Computed values

| crystal | system | theory | result |
|---|---|---|---|
| gaseous V(SiH3)3⁻ | quartet, rearranged, anion of: tris(silyl)vanadium | ωB97X-D3(BJ) | Hirshfeld charge on the V atom 0.16 e; Hirshfeld spin population on the V atom 2.83 |
| gaseous VCpF | name: (cyclopentadienyl)fluorovanadium | ωB97X-D3(BJ) | Hirshfeld charge on the V atom 0.38 e; Hirshfeld charge on the cyclopentadienyl ligand -0.06 e; Hirshfeld charge on the F atom -0.32 e; Hirshfeld spin population on the V atom 2.77; Hirshfeld spin population on the cyclopentadienyl ligand 0.21; Hirshfeld spin population on the F atom 0.02 |